learned potential, on a structure that it relaxed and DFT didn't gives Hf2CuSi2(001) surface (space group C2/m) a MLIP adsorption energy of CO at the MLIP-relaxed geometry, without DFT relaxation of -0.99 eV.
r²SCAN gives Tb2Er3Si4 (space group P21/c) a rigidity modulus of 48 GPa and a Young modulus of 120 GPa.
r²SCAN predicts that Nb8Os (space group I4/mmm) has a total magnetic moment per atom of 0.00 μB per atom.
r²SCAN predicts that CaNbO4(011) surface (space group P-1) (remark: may be polar) has a γ_surf of 0.88 J/m².
r2SCAN+rVV10 predicts that Mg8Cd16Zn7CrSe32 (space group C2) has a rigidity modulus of 17 GPa and a Young modulus of 46 GPa.
r²SCAN predicts that the (10-10) surface of Y3PtAg2 (space group P-3m1) has a work function φ of 3.32 eV.
RPBE predicts that the (010) surface of Ca2Rh5B4 (space group Fmmm) has a DFT-RPBE CO adsorption energy of -2.171 eV.
RPBE gives Ru3Ir7(11-2) surface (space group C2/m) a RPBE molecular adsorption energy of N2 of -0.38 eV.
r²SCAN predicts that Nb3N (space group Pnma) has an E_form of -0.71 eV atom⁻¹.
RPBE predicts that ScNi2As2(113) surface (space group P4/nmm) (slab: large) has a RPBE adsorption energy of Cl of -1.55 eV.
r2SCANh gives Ba24Ge7O36(PO4) (space group I-4m2) a volume per atom of 17.2 Å3/atom.
GGA-PBEsol gives V3Si2(100) surface (space group P4/mbm) a work function φ of 4.10 eV.
HSE predicts that MgZnSeS (space group P3m1) has an E_form of -1.21 eV atom⁻¹.
DFT-LDA gives Ta2CoSi2 (space group C2/m) a volume per atom of 13.5 Å3/atom.
the study of a defect (r2SCAN+rVV10, along one configuration coordinate) predicts that a Fe_Bi center in SrBi2O4 (space group C2/m) has a FWHM of the defect emission band at 300 K of 0.56 eV and a defect electron-phonon coupling strength (Huang-Rhys S) of 19.8.
r²SCAN predicts that Sr3Al2O6(001) surface (space group I4/mmm) has a depth of the conduction band minimum below the vacuum level in semilocal DFT of 0.98 eV and a semilocal ionization energy of 3.65 eV.